According to ωB97M-V//ωB97X-D3(BJ), gaseous AlH3(NCMe) (name: (acetonitrile)trihydridoaluminium) (remark: not checked against measurements) has an IP_vert of 9.65 eV, an adiabatic ionization energy (AIE) of 8.49 eV, an adiabatic EA of 0.49 eV and a negative-ion vertical detachment energy of 2.02 eV.